## CaNiSi3 in I4mm
HSE06 hybrid DFT results
computed band-gap energy: 0.00 eV